We ran r2SCAN+rVV10 on orthorhombic ZrGeS3Se (Cmc21, #36) and found that its hole eff. mass (directional harmonic avg.) is 0.517 m_0.
We ran HISS on orthorhombic SrCaIr4Ge4 (Cmmm, #65) and found that its theoretical E_gap is 0.00 eV.
When cubic LiTiRuSb (F-43m, #216) is calculated with PBEsol on HSE06 bands + SOC, the 300 K electron mobility averaged over x, y and z is 31.13 cm²/Vs and the μp at 300 K (isotropic average) is 59.31 cm²/Vs.
We ran HSEsol on tetragonal HfZrSi2O8 (I-4, #82) (under biaxial strain of -2.4% in the (001) plane) and found that its theoretical direct band gap is 6.448 eV.
We ran HSE06 on tetragonal MgY2SnN4 (I-42m, #121) and found that its minimum optical phonon frequency ω_min at the Γ point (imaginary modes negative) is 168.5 cm-1.
When MgYLu2O (P4/mmm) (on the lattice of MgYSc2O) is calculated with HSEsol, the theoretical E_gap is 0.00 eV.
We ran r2SCAN on tetragonal Rb2TeBr4 (I4/mmm, #139) (remark: doubtful) and found that its hole eff. mass (directional harmonic avg.) is 6.467 m_0.
When CaZnAgSi2 (I-4m2) is calculated with MS2, the average DOS within approximately ±0.2 eV of the Fermi level is 0.195 states/eV per atom.